In4P3Sb (space group P-43m, #215) by PET-MAD-S 1.6 (machine-learned potential) -> heat of formation -0.29 eV/atom